short-circuited metal-ferroelectric-metal stack of orthorhombic Pca2_1 Hf0.5Zr0.5O2(001) with NiO2-terminated LaNiO3(001) on both sides, 8 cation planes thick, ordered alloy, cubic perovskite LaNiO3 strained to fit the film, abrupt single-domain model, polarization counted from cubic fluorite by RPBE on r2SCAN+rVV10 geometries (remark: not checked against measurements; the electrode is strained by up to 6.2%; an electrode reconstructed; a band edge is near the Fermi level in r2SCAN+rVV10, so carriers may spill into the film) → through-thickness electric field in the film (positive along P, negative against it) -1.5 MV/cm
short-circuited W(110)/Hf0.5Zr0.5O2(001)/W(110) capacitor with a polar Pca2_1 film, 8-cation-layer monodomain film, cation-ordered, sharp interfaces, bcc W electrodes strained to the film lattice, 1/2 excess O per terminal cation at the top interface, P referenced to cubic fluorite and directed toward the top electrode by r2SCAN+rVV10 (remark: not checked against measurements) → through-thickness electric field in the film (positive along P, negative against it) -0.7 MV/cm
ferroelectric Pca2_1 Hf0.5Zr0.5O2(001) film sandwiched between Ti-terminated TiN(111) electrodes under short-circuit conditions, 8 cation planes thick, ordered alloy, rock-salt TiN strained to fit the film, abrupt single-domain model, polarization counted from cubic fluorite, with Ti in place of all the outermost cations at its top interface, polarized away from the top interface by TASK on r2SCAN+rVV10 geometries (remark: not checked against measurements; the film became distorted at an interface) → through-thickness electric field in the film (positive along P, negative against it) -5.3 MV/cm
a shorted capacitor of polar (Pca21) ZrO2 (001) between Mo(110) electrodes, 8 cation planes thick, bcc Mo strained to fit the film, abrupt single-domain model, polarization counted from cubic fluorite by LDA on r2SCAN+rVV10 geometries (remark: not checked against measurements) → through-thickness electric field in the film (positive along P, negative against it) -1.1 MV/cm
zero-bias junction of w-GaN(0001) with N-terminated TiN(111) on both sides, thickness 8 cation planes, B1-TiN strained in plane to the ferroelectric, atomically sharp interfaces, monodomain by self-consistent HSE06 on r2SCAN+rVV10 geometries (remark: not checked against measurements; the electrode is strained by up to 6.6%; an electrode reconstructed; sensitive to the k-mesh; a hybrid is unreliable in the metal) → through-thickness electric field in the film (positive along P, negative against it) -0.3 MV/cm
Pt(111)/w-Al0.67Sc0.33N(0001)/Pt(111) capacitor in short circuit, 8 cation planes thick, ordered alloy with zigzag chains of the rarer cation, fcc Pt strained to fit the film, abrupt single-domain model, with 1/3 H added for each outermost cation at its top interface, polarized toward the top interface by r2SCAN+rVV10 (remark: not checked against measurements) → through-thickness electric field in the film (positive along P, negative against it) 1.5 MV/cm
Mo(111)/w-AlN(0001)/Mo(111) capacitor in short circuit, tFE = 8 cation layers, Mo (bcc) strained to the FE, abrupt interfaces, single domain by TASK on r2SCAN+rVV10 geometries (remark: not checked against measurements; an electrode reconstructed) → through-thickness electric field in the film (positive along P, negative against it) -0.1 MV/cm
Al(111)/w-AlN(0001)/Al(111) capacitor in short circuit, 6 cation layers thick, fcc Al strained to match the film, abrupt interfaces, single domain by LDA on r2SCAN+rVV10 geometries (remark: not checked against measurements; the film is so thin that its interfaces distort its middle; an electrode reconstructed) → through-thickness electric field in the film (positive along P, negative against it) 0.6 MV/cm
a shorted capacitor of tetragonal (P4mm) BaTiO3 (001) between Ir-ended IrAl(001) electrodes, 16 cation planes thick, ending in TiO2 below and BaO above, CsCl-type IrAl strained to fit the film, abrupt single-domain model, polarized away from the top interface by r2SCAN+rVV10 (remark: not checked against measurements; the electrode is strained by up to 6.2%; carriers spilled into the film in r2SCAN+rVV10, so barriers and fields reflect a pinned band edge, not the interface) → through-thickness electric field in the film (positive along P, negative against it) 0.3 MV/cm
zero-bias junction of w-Al0.67Sc0.33N(0001) with N-terminated NbN(111) on both sides, film thickness 8 cation planes, less abundant cation ordered in zigzag chains, rock-salt-structured NbN strained in-plane to match the film, atomically sharp interfaces, single-domain state by PBEsol in Quantum ESPRESSO on r2SCAN+rVV10 geometries (remark: not checked against measurements; the electrode is strained by up to 5.0%; an electrode reconstructed) → through-thickness electric field in the film (positive along P, negative against it) -0.6 MV/cm
ferroelectric Pca2_1 Hf0.5Zr0.5O2(001) film sandwiched between Zr-terminated ZrN(111) electrodes under short-circuit conditions, 8 cation monolayers, chemically ordered, rocksalt ZrN epitaxially strained to the ferroelectric, atomically sharp interfaces, monodomain, P referenced to the Fm-3m fluorite phase by RPBE on r2SCAN+rVV10 geometries (remark: not checked against measurements; the electrode is strained by up to 6.7%; a band edge is near the Fermi level in r2SCAN+rVV10, so carriers may spill into the film) → through-thickness electric field in the film (positive along P, negative against it) -3.5 MV/cm
short-circuited Zr(0001)/wurtzite Al0.67Sc0.33N(0001)/Zr(0001) capacitor, 8 cation layers thick, ordered alloy with zigzag minority-cation chains, hcp Zr strained to match the film, single domain by PBEsol on r2SCAN+rVV10 geometries (remark: not checked against measurements; an interface reacted; a band edge may be pinned at the Fermi level) → through-thickness electric field in the film (positive along P, negative against it) 0.3 MV/cm